Relaxed structures from a DFT study of an In dangling bond (backed by two P and one O) near the interface of Al2O3 on In-terminated InP(001)

They can include metastable forms and reference structures, such as a clean host or a free molecule. Learned potentials proposed many of the starting structures, and made any amorphous part.

A reaction's end (Al58H2In56O98P48, charge +1, net moment 1 μB), relaxed in r2SCAN:
262
Lattice="11.8136 0 0 0 11.8136 0 0.3338 0.4991 31.6408" pbc="T T T"
In 0.51 0.135 0.061
In 8.986 3.042 0.13
O 7.893 10.858 0.106
In 2.755 3.301 0.204
In 11.511 6.283 0.153
In 6.06 0.04 0.417
In 8.922 9.227 0.885
In 2.939 9.08 0.998
P 4.519 4.751 1.533
P 7.412 1.776 1.692
P 10.287 4.638 1.684
P 1.548 1.713 1.815
P 1.358 7.399 1.837
P 7.316 7.485 1.755
P 10.646 10.777 1.844
P 4.554 10.635 2.035
In 5.898 3.279 3.125
In 8.969 0.305 3.183
In 11.823 3.196 3.172
In 3.071 6.066 3.203
In 8.852 6.091 3.233
In 0.048 9.106 3.293
In 2.977 0.329 3.374
In 5.982 8.985 3.356
P 4.547 1.78 4.728
P 10.372 1.771 4.737
P 1.552 4.617 4.673
P 7.386 4.641 4.724
P 10.365 7.58 4.697
P 7.51 10.569 4.669
P 4.426 7.578 4.773
P 1.553 10.554 4.778
In 0.082 6.124 6.143
In 6.01 0.226 6.151
In 11.848 0.247 6.18
In 3.013 3.185 6.204
In 8.888 3.206 6.212
In 5.952 6.123 6.22
In 8.935 9.088 6.186
In 3.006 9.094 6.258
P 1.536 1.702 7.667
P 7.443 1.698 7.682
P 4.478 4.652 7.694
P 10.408 4.677 7.651
P 1.513 7.599 7.681
P 7.442 7.625 7.664
P 4.518 10.589 7.663
P 10.396 10.566 7.67
In 3.02 0.231 9.145
In 11.871 3.188 9.134
In 8.945 6.158 9.131
In 5.968 9.098 9.148
In 8.929 0.228 9.154
In 5.968 3.178 9.159
In 3.001 6.13 9.151
In 11.853 9.082 9.155
P 4.483 1.713 10.633
P 10.41 1.711 10.62
P 1.511 4.678 10.626
P 7.475 4.67 10.596
P 4.498 7.592 10.606
P 1.519 10.571 10.608
P 7.444 10.568 10.622
P 10.399 7.605 10.658
In 2.972 9.043 12.043
In 11.87 0.227 12.12
In 5.999 0.258 12.103
In 2.993 3.203 12.085
In 8.955 3.213 12.092
In 6.017 6.144 12.088
In 8.899 9.084 12.114
In 11.871 6.124 12.161
P 4.475 10.519 13.446
P 4.539 4.64 13.527
P 1.503 1.768 13.575
P 7.482 1.76 13.559
P 1.52 7.64 13.617
P 7.463 7.595 13.617
P 10.342 10.586 13.572
P 10.399 4.645 13.652
In 3.033 12.022 14.88
In 3.097 6.144 14.969
In 5.979 9.168 14.991
In 8.924 0.29 15.09
In 5.975 3.18 15.071
In 11.709 9.033 15.085
In 11.78 3.108 15.181
In 8.967 6.146 15.168
P 1.388 10.734 16.335
P 4.733 1.359 16.39
P 1.781 4.502 16.417
P 4.568 7.612 16.487
P 7.281 10.758 16.477
P 7.46 4.58 16.623
P 10.421 1.584 16.724
P 10.503 7.491 16.701
In 2.89 9.141 17.513
In 8.844 9.114 17.582
In 3.114 2.696 17.656
In 6.34 6.429 17.934
In 8.839 2.965 18.186
In 0.399 0.314 18.269
O 1.45 7.844 18.355
In 1.422 5.822 18.463
In 6.037 12.102 18.506
O 7.276 8.113 18.597
O 1.481 2.022 18.8
O 7.746 1.382 19.157
O 4.399 3.303 19.157
H 9.543 4.035 19.338
O 2.483 10.131 19.329
O 8.532 10.257 19.389
O 4.234 0.664 19.74
O 3.255 5.948 19.694
Al 1.099 8.724 19.838
O 5.524 10.217 19.776
O 5.968 5.863 19.944
Al 7.057 9.293 19.914
O 11.244 9.318 19.947
O 0.68 4.602 19.968
Al 4.556 4.796 20.005
O 11.501 11.767 20.164
Al 1.078 2.897 20.277
Al 10.017 10.686 20.341
Al 3.837 10.815 20.294
Al 4.332 2.207 20.763
O 11.922 7.135 20.785
Al 7.909 1.416 20.971
O 11.351 2.475 21.006
O 6.197 2.172 21.121
O 2.337 8.354 21.099
O 2.56 2.917 21.241
Al 3.05 6.804 21.224
O 9.473 0.474 21.352
Al 0.401 5.566 21.42
O 7.1 8.244 21.385
Al 6.164 6.711 21.538
O 4.701 4.017 21.589
Al 10.886 8.407 21.557
O 8.471 3.066 21.707
O 9.496 9.633 21.683
Al 11.308 0.816 21.838
O 3.135 10.668 21.993
Al 10.202 3.282 22.131
Al 6.654 3.662 22.136
O 7.238 11.935 22.132
O 2.081 5.63 22.165
O 4.514 6.873 22.153
O 4.222 1.176 22.353
O 10.848 4.933 22.361
O 6.877 5.432 22.543
O 1.187 0.912 22.562
Al 3.016 4.052 22.618
O 9.792 7.418 22.624
O 0.313 9.157 22.648
Al 2.136 9.274 22.624
Al 8.387 8.6 22.704
Al 5.894 1.046 22.826
Al 8.891 11.502 23.02
Al 2.802 12.136 23.011
O 10.781 11.503 23.267
O 10.914 2.317 23.444
O 6.423 2.664 23.579
Al 10.17 6.044 23.645
O 1.548 3.723 23.772
O 2.833 8.092 23.786
O 4.098 4.719 23.896
O 8.458 9.993 23.903
Al 0.976 2.041 23.972
Al 3.757 6.539 24.021
O 7.549 7.702 24.028
Al 11.746 10.268 24.003
O 8.737 1.12 24.149
Al 7.146 6.016 24.253
O 1.765 10.346 24.256
O 8.867 5.195 24.439
O 6.072 0.42 24.59
O 2.734 1.234 24.553
O 11.658 6.366 24.578
Al 7.242 1.734 24.817
Al 1.112 5.101 24.878
O 5.271 6.84 24.864
Al 10.215 1.623 25.087
Al 8.114 8.949 25.315
Al 2.359 8.969 25.259
O 12.003 1.414 25.414
Al 4.993 4.493 25.395
O 6.723 4.744 25.414
O 2.55 5.949 25.393
O 10.952 9.563 25.407
O 6.31 9.556 25.6
O 9.396 7.587 25.755
Al 8.455 4.124 25.894
Al 11.316 7.768 25.875
O 10.145 3.31 25.972
Al 3.643 1.365 26.071
O 4.579 2.918 26.144
Al 5.366 8.153 26.066
Al 6.03 11.23 26.061
O 7.753 2.497 26.261
O 1.199 8.308 26.385
O 3.688 8.732 26.37
O 9.674 0.458 26.482
O 0.988 4.268 26.455
O 4.515 11.783 26.753
O 8.546 9.714 26.916
Al 10.219 10.515 26.887
Al 0.707 0.962 26.998
O 4.462 5.29 27.002
Al 2.58 5.064 27.149
Al 11.355 3.577 27.241
O 11.058 6.522 27.188
Al 9.292 6.636 27.238
O 6.536 7.437 27.246
O 12.022 11.16 27.235
O 2.347 1.42 27.315
O 8.61 5.038 27.437
O 6.889 12.078 27.405
Al 8.38 1.278 27.592
Al 2.561 8.066 27.751
Al 4.781 3.617 27.904
O 11.5 1.983 28.047
O 1.894 6.405 28.11
Al 5.527 6.303 28.26
Al 7.632 8.844 28.271
O 3.038 3.771 28.376
O 10.78 9.413 28.418
Al 12.051 6.119 28.55
O 4.127 7.519 28.536
Al 5.35 12.138 28.536
O 4.854 2.048 28.637
O 6.131 4.604 28.643
O 6.062 9.671 28.631
O 8.819 7.461 28.667
O 8.552 2.665 28.77
O 11.632 4.418 28.822
Al 0.381 10.351 28.768
Al 3.036 1.896 28.944
Al 7.862 4.243 28.905
O 1.971 9.504 28.855
O 9.189 12.105 29.026
O 3.653 11.925 29.344
Al 10.632 1.21 29.418
Al 5.144 8.534 29.568
Al 9.996 8.385 29.68
O 11.453 7.102 29.8
O 8.454 9.527 29.786
O 6.101 7.077 29.922
O 11.775 11.7 29.894
Al 2.992 10.48 29.973
Al 8.024 11.198 29.993
O 6.423 12.01 30.015
O 1.723 2.146 30.156
Al 0.547 3.486 30.17
O 8.114 4.831 30.608
O 10.899 2.468 30.729
O 4.144 9.35 30.713
H 4.294 2.992 30.872
O 1.267 4.735 31.189
O 10.373 8.431 31.434
O 2.093 10.821 31.439
In 6.793 6.208 31.635

A reaction's end (Al58H2In56O98P48, charge +1, net moment 1 μB), relaxed in r2SCAN:
262
Lattice="11.8136 0 0 0 11.8136 0 0.3338 0.4991 31.6408" pbc="T T T"
In 6.471 5.708 0.005
In 0.523 0.13 0.073
O 7.905 10.851 0.113
In 9 3.043 0.152
In 2.775 3.302 0.222
In 11.52 6.286 0.17
In 6.071 0.037 0.42
In 8.932 9.223 0.905
In 2.946 9.076 0.999
P 4.522 4.758 1.538
P 7.411 1.777 1.695
P 10.29 4.644 1.695
P 1.548 1.717 1.819
P 1.359 7.406 1.843
P 7.314 7.489 1.76
P 10.65 10.781 1.852
P 4.553 10.641 2.032
In 5.891 3.275 3.129
In 8.962 0.304 3.188
In 11.819 3.195 3.18
In 3.062 6.066 3.209
In 8.843 6.092 3.243
In 0.043 9.108 3.303
In 2.973 0.329 3.378
In 5.973 8.989 3.359
P 4.533 1.784 4.735
P 10.357 1.776 4.738
P 1.537 4.622 4.682
P 7.37 4.642 4.726
P 10.352 7.584 4.704
P 7.496 10.574 4.675
P 4.411 7.586 4.771
P 1.542 10.562 4.782
In 5.988 0.227 6.155
In 11.827 0.25 6.176
In 2.992 3.187 6.206
In 8.867 3.204 6.21
In 5.927 6.123 6.21
In 11.873 6.124 6.151
In 8.914 9.087 6.187
In 2.989 9.098 6.254
P 1.506 1.707 7.669
P 7.418 1.704 7.687
P 4.449 4.664 7.696
P 10.374 4.677 7.66
P 1.492 7.608 7.682
P 7.409 7.624 7.66
P 4.49 10.592 7.67
P 10.37 10.574 7.668
In 2.982 0.233 9.137
In 8.897 0.228 9.146
In 5.936 3.188 9.146
In 11.834 3.184 9.131
In 2.969 6.137 9.146
In 8.895 6.154 9.124
In 5.93 9.087 9.136
In 11.828 9.092 9.139
P 4.446 1.723 10.618
P 10.374 1.704 10.63
P 1.467 4.689 10.62
P 7.418 4.684 10.617
P 4.457 7.599 10.628
P 10.361 7.613 10.631
P 1.478 10.581 10.619
P 7.41 10.554 10.609
In 5.949 0.245 12.048
In 2.926 9.055 12.043
In 11.825 0.225 12.133
In 2.949 3.21 12.051
In 8.908 3.214 12.071
In 5.945 6.142 12.113
In 11.807 6.134 12.126
In 8.87 9.079 12.079
P 4.416 10.557 13.449
P 7.447 1.717 13.518
P 1.459 1.795 13.563
P 4.44 4.647 13.563
P 10.354 4.649 13.637
P 1.45 7.642 13.612
P 7.446 7.599 13.621
P 10.294 10.553 13.593
In 2.977 0.26 14.877
In 6 9.245 14.915
In 5.884 3.079 14.974
In 2.884 6.057 14.993
In 8.901 0.305 15.074
In 8.893 6.101 15.14
In 11.676 9.025 15.094
In 11.814 3.196 15.166
P 4.476 7.673 16.292
P 1.275 10.803 16.312
P 4.58 1.458 16.442
P 7.484 4.393 16.5
P 7.247 10.787 16.48
P 1.511 4.704 16.619
P 10.398 1.661 16.672
P 10.388 7.461 16.755
H 6.587 5.183 17.269
In 2.812 9.19 17.335
In 8.692 9.094 17.592
In 3.031 2.952 17.66
In 0.3 0.449 18.204
In 8.836 2.945 18.284
In 0.326 6.204 18.43
In 5.479 7.035 18.433
O 1.497 7.911 18.364
In 5.981 0.351 18.455
O 7.096 8.229 18.693
O 1.506 2.03 18.786
O 7.738 1.314 19.158
O 4.434 3.34 19.16
O 2.64 10.145 19.265
O 8.609 10.244 19.396
O 3.679 6.171 19.604
O 4.247 0.698 19.74
Al 1.3 8.981 19.737
O 0.72 4.615 19.872
O 5.569 10.272 19.881
Al 4.717 4.792 20.039
O 6.18 5.825 20.021
O 11.407 9.339 19.986
Al 7.113 9.397 20.037
O 11.538 11.791 20.131
Al 1.109 2.925 20.237
Al 10.1 10.666 20.345
Al 3.903 10.863 20.316
O 11.69 6.943 20.604
Al 4.351 2.214 20.761
Al 7.929 1.381 20.963
O 11.381 2.489 20.983
O 6.23 2.163 21.129
Al 3.142 6.832 21.143
O 2.264 8.312 21.082
O 2.588 2.932 21.225
O 9.508 0.454 21.349
Al 0.436 5.499 21.369
O 7.149 8.268 21.445
Al 10.942 8.337 21.5
O 4.751 4.005 21.609
Al 6.248 6.718 21.618
O 9.561 9.56 21.634
O 8.518 3.059 21.669
Al 11.35 0.821 21.827
O 2.142 5.628 22.02
O 3.119 10.643 21.967
Al 10.242 3.264 22.136
Al 6.706 3.648 22.148
O 7.274 11.914 22.137
O 4.566 6.911 22.161
O 4.251 1.138 22.343
O 10.914 4.894 22.385
O 1.224 0.923 22.548
Al 3.048 4.071 22.596
O 6.922 5.409 22.596
O 9.848 7.38 22.634
Al 2.135 9.239 22.621
Al 8.472 8.574 22.72
O 0.324 9.046 22.672
Al 5.925 1.032 22.828
Al 8.936 11.505 23.026
Al 2.818 12.113 23.011
O 10.83 11.463 23.222
O 10.951 2.285 23.43
O 6.473 2.645 23.58
O 1.578 3.745 23.747
Al 10.224 6.014 23.654
O 2.863 8.085 23.779
O 4.124 4.739 23.882
O 8.53 9.979 23.891
Al 1.021 2.045 23.967
Al 3.806 6.555 24.019
O 7.599 7.69 24.038
Al 11.752 10.212 23.985
O 8.785 1.114 24.15
O 1.774 10.329 24.226
Al 7.207 6.007 24.293
O 2.763 1.233 24.546
O 8.915 5.179 24.459
O 6.114 0.405 24.586
O 11.7 6.354 24.593
Al 7.283 1.716 24.822
Al 1.152 5.099 24.894
O 5.311 6.836 24.879
Al 10.254 1.625 25.105
Al 8.154 8.945 25.32
Al 2.385 8.967 25.252
O 12.043 1.42 25.412
Al 5.018 4.513 25.395
O 6.757 4.734 25.435
O 2.59 5.953 25.393
O 10.977 9.552 25.414
O 6.348 9.551 25.591
O 9.429 7.579 25.77
Al 8.493 4.112 25.914
Al 11.346 7.758 25.887
O 10.188 3.308 25.974
Al 3.669 1.372 26.073
O 4.599 2.93 26.131
Al 5.399 8.156 26.08
Al 6.057 11.222 26.063
O 7.797 2.484 26.26
O 1.23 8.307 26.38
O 3.717 8.74 26.358
O 9.708 0.453 26.484
O 1.032 4.258 26.459
O 4.54 11.783 26.741
O 8.576 9.716 26.915
Al 10.252 10.511 26.895
Al 0.736 0.962 27.001
O 4.492 5.296 27.006
Al 2.616 5.067 27.162
O 11.094 6.515 27.2
O 6.574 7.434 27.248
O 12.054 11.158 27.236
O 2.375 1.427 27.315
Al 11.395 3.578 27.251
Al 9.327 6.63 27.254
O 6.916 12.075 27.4
O 8.647 5.032 27.45
Al 8.408 1.27 27.601
Al 2.59 8.071 27.749
Al 4.813 3.618 27.901
O 11.523 1.98 28.046
O 1.923 6.41 28.113
Al 5.561 6.305 28.267
Al 7.66 8.845 28.272
O 3.074 3.775 28.381
O 10.808 9.414 28.422
O 4.16 7.527 28.521
Al 5.376 12.136 28.536
O 4.883 2.045 28.621
O 6.16 4.604 28.642
Al 12.085 6.121 28.57
O 6.082 9.668 28.616
O 8.847 7.462 28.674
O 8.571 2.66 28.769
O 11.668 4.418 28.826
O 2 9.507 28.85
Al 0.409 10.353 28.774
Al 7.889 4.24 28.919
Al 3.063 1.902 28.951
O 9.216 12.104 29.03
O 3.681 11.927 29.341
Al 10.657 1.213 29.424
Al 5.169 8.538 29.567
Al 10.018 8.39 29.689
O 11.48 7.109 29.811
O 8.474 9.531 29.78
O 6.122 7.078 29.923
O 11.797 11.702 29.895
Al 3.018 10.484 29.974
Al 8.05 11.201 30.003
O 6.447 12.008 30.012
O 1.739 2.144 30.15
Al 0.568 3.485 30.186
O 8.13 4.829 30.617
O 10.914 2.473 30.732
O 4.167 9.351 30.712
H 4.294 2.972 30.877
O 1.287 4.738 31.195
O 10.382 8.434 31.441
O 2.109 10.82 31.431

A reaction's end (Al58H2In56O98P48, charge +1, net moment 1 μB), relaxed in r2SCAN:
262
Lattice="11.8136 0 0 0 11.8136 0 0.3338 0.4991 31.6408" pbc="T T T"
In 0.515 0.14 0.057
In 8.985 3.039 0.121
O 7.889 10.857 0.104
In 2.755 3.3 0.199
In 11.507 6.284 0.152
In 6.058 0.044 0.412
In 8.921 9.23 0.881
In 2.941 9.082 0.995
P 4.516 4.755 1.534
P 7.41 1.779 1.692
P 10.282 4.639 1.683
P 1.546 1.717 1.819
P 1.355 7.404 1.836
P 7.315 7.489 1.756
P 10.644 10.78 1.845
P 4.553 10.641 2.036
In 5.895 3.283 3.127
In 8.966 0.309 3.184
In 11.819 3.202 3.174
In 3.066 6.071 3.206
In 8.85 6.095 3.236
In 0.046 9.111 3.297
In 2.975 0.334 3.378
In 5.982 8.992 3.356
P 4.542 1.788 4.735
P 10.366 1.778 4.739
P 1.543 4.625 4.68
P 7.381 4.647 4.729
P 10.361 7.586 4.704
P 7.504 10.577 4.676
P 4.422 7.587 4.773
P 1.55 10.56 4.783
In 6.004 0.235 6.164
In 11.843 0.257 6.186
In 3.006 3.196 6.213
In 8.883 3.212 6.221
In 0.074 6.131 6.16
In 5.946 6.133 6.224
In 8.93 9.095 6.194
In 3.006 9.103 6.266
P 1.527 1.713 7.675
P 7.438 1.707 7.695
P 4.47 4.666 7.7
P 10.396 4.683 7.668
P 1.513 7.609 7.689
P 7.433 7.635 7.671
P 4.513 10.596 7.678
P 10.39 10.577 7.675
In 8.925 6.165 9.149
In 3.01 0.243 9.16
In 8.923 0.234 9.17
In 5.959 3.193 9.169
In 11.863 3.194 9.155
In 2.999 6.144 9.171
In 5.965 9.106 9.17
In 11.852 9.098 9.162
P 4.476 1.727 10.639
P 10.403 1.71 10.641
P 1.505 4.69 10.636
P 7.448 4.689 10.621
P 4.496 7.605 10.635
P 1.51 10.586 10.626
P 7.446 10.572 10.643
P 10.396 7.617 10.652
In 5.988 0.271 12.111
In 2.988 3.216 12.099
In 8.938 3.223 12.097
In 5.99 6.152 12.145
In 2.967 9.066 12.068
In 8.911 9.086 12.129
In 11.86 0.232 12.16
In 11.86 6.144 12.166
P 4.467 10.548 13.468
P 1.498 1.788 13.588
P 7.464 1.776 13.565
P 10.396 4.65 13.639
P 4.484 4.662 13.58
P 1.518 7.646 13.626
P 7.496 7.59 13.642
P 10.351 10.561 13.618
In 3.034 0.254 14.911
In 5.991 9.178 14.975
In 8.917 0.307 15.081
In 5.946 3.186 15.083
In 3.005 6.125 15.058
In 11.765 9.035 15.134
In 11.835 3.192 15.194
In 8.954 6.087 15.189
P 4.642 1.471 16.444
P 4.611 7.593 16.441
P 1.413 10.748 16.365
P 7.277 10.776 16.467
P 7.429 4.579 16.644
P 1.567 4.699 16.591
P 10.403 1.648 16.673
P 10.496 7.456 16.745
In 2.974 9.128 17.455
In 8.82 9.127 17.558
In 3.037 2.922 17.665
In 6.318 6.436 17.973
In 0.328 0.41 18.201
In 8.835 2.988 18.192
O 1.479 7.965 18.346
In 6.03 0.345 18.483
In 0.514 6.154 18.49
O 7.284 8.12 18.599
O 1.489 2.024 18.78
O 7.764 1.397 19.148
O 4.422 3.31 19.151
H 9.59 4.082 19.294
O 2.643 10.159 19.302
O 8.59 10.253 19.361
O 4.28 0.678 19.748
O 3.315 5.973 19.664
Al 1.28 9.003 19.742
O 5.602 10.251 19.802
O 0.666 4.579 19.919
Al 7.11 9.299 19.927
Al 4.55 4.817 19.998
O 6.023 5.825 19.964
O 11.378 9.332 19.973
O 11.517 11.778 20.119
Al 1.081 2.9 20.246
Al 10.067 10.66 20.334
Al 3.94 10.843 20.326
O 11.703 6.934 20.621
Al 4.34 2.222 20.749
Al 7.92 1.408 20.964
O 11.361 2.459 20.998
O 6.208 2.163 21.12
Al 3.032 6.793 21.146
O 2.228 8.32 21.086
O 2.558 2.915 21.226
O 9.485 0.443 21.339
Al 0.394 5.482 21.407
O 7.11 8.231 21.384
Al 6.151 6.71 21.542
Al 10.922 8.327 21.49
O 4.706 4.005 21.583
O 9.525 9.538 21.604
O 8.484 3.051 21.696
Al 11.326 0.8 21.822
O 3.144 10.63 21.984
Al 10.209 3.248 22.133
Al 6.645 3.664 22.124
O 2.06 5.632 22.138
O 4.487 6.89 22.134
O 7.252 11.936 22.135
O 4.227 1.151 22.339
O 10.868 4.877 22.403
O 1.201 0.891 22.549
Al 3.015 4.057 22.593
O 6.865 5.429 22.55
O 9.817 7.374 22.622
Al 2.118 9.239 22.62
Al 8.426 8.56 22.68
O 0.297 9.051 22.664
Al 5.901 1.05 22.814
Al 8.898 11.508 23.017
Al 2.809 12.108 23.001
O 10.793 11.456 23.221
O 10.924 2.273 23.435
O 6.434 2.663 23.572
Al 10.184 6.013 23.65
O 1.557 3.707 23.762
O 2.836 8.084 23.783
O 4.098 4.723 23.875
O 8.494 9.972 23.861
Al 0.991 2.02 23.961
Al 3.767 6.541 23.98
O 7.563 7.694 24.019
Al 11.725 10.209 23.976
O 8.751 1.11 24.155
O 1.744 10.321 24.229
Al 7.154 6.01 24.251
O 8.867 5.182 24.444
O 2.74 1.208 24.546
O 6.081 0.42 24.585
O 11.664 6.347 24.59
Al 7.25 1.733 24.809
Al 1.125 5.088 24.869
O 5.272 6.834 24.85
Al 10.226 1.623 25.095
Al 2.357 8.96 25.25
Al 8.128 8.945 25.291
O 12.013 1.414 25.414
Al 4.984 4.511 25.384
O 6.719 4.744 25.418
O 2.561 5.938 25.385
O 10.95 9.55 25.409
O 6.32 9.556 25.581
O 9.399 7.578 25.753
Al 8.452 4.121 25.895
Al 11.319 7.752 25.871
O 10.149 3.306 25.972
Al 5.37 8.154 26.046
Al 3.648 1.365 26.062
O 4.57 2.929 26.132
Al 6.038 11.228 26.054
O 7.757 2.492 26.257
O 1.202 8.303 26.383
O 3.691 8.733 26.361
O 9.684 0.456 26.486
O 0.996 4.262 26.451
O 4.524 11.785 26.747
O 8.549 9.713 26.9
Al 10.226 10.509 26.882
Al 0.715 0.957 26.994
O 4.463 5.297 27.002
Al 2.583 5.066 27.141
Al 11.365 3.574 27.237
O 11.057 6.518 27.193
Al 9.292 6.632 27.235
O 6.53 7.443 27.24
O 12.028 11.156 27.234
O 2.354 1.419 27.31
O 8.61 5.036 27.437
O 6.897 12.073 27.404
Al 8.383 1.278 27.591
Al 2.564 8.065 27.745
Al 4.783 3.621 27.893
O 11.509 1.98 28.047
O 1.896 6.404 28.107
Al 5.524 6.308 28.255
Al 7.631 8.847 28.256
O 3.041 3.773 28.374
O 10.78 9.413 28.418
Al 12.055 6.118 28.549
O 4.126 7.524 28.537
Al 5.353 12.139 28.527
O 4.86 2.05 28.626
O 6.128 4.609 28.643
O 6.063 9.677 28.624
O 8.815 7.463 28.661
O 8.546 2.665 28.771
O 11.637 4.416 28.819
Al 0.384 10.347 28.766
Al 3.041 1.899 28.935
Al 7.858 4.244 28.903
O 1.974 9.503 28.855
O 9.192 12.108 29.03
O 3.657 11.928 29.34
Al 10.639 1.206 29.414
Al 5.146 8.54 29.562
Al 9.991 8.385 29.675
O 11.451 7.099 29.8
O 8.451 9.529 29.777
O 6.101 7.082 29.92
O 11.781 11.698 29.894
Al 2.995 10.484 29.969
Al 8.022 11.199 29.988
O 6.422 12.013 30.012
O 1.732 2.149 30.156
Al 0.551 3.485 30.165
O 8.112 4.832 30.608
O 10.904 2.466 30.727
O 4.15 9.356 30.713
H 4.304 2.987 30.882
O 1.265 4.733 31.191
O 10.368 8.431 31.43
O 2.099 10.825 31.438
In 6.792 6.211 31.63
